With OFR2, we obtain for a neutral selenium vacancy (4-fold site) in tetragonal cobalt selenide Co₉Se₈ [I4/mmm, tetragonal] (34-atom supercell, Se-rich conditions) (remark: doubtful: it includes the strain energy of another functional's geometry) an energy of formation of 3.8 eV. Calculations on a neutral lanthanum vacancy (site 1 of 4) in H-type La₂Si₂O₇ (44-atom cell, μi = μi(pure element)) with r2SCAN yield an energy of formation of 15.9 eV.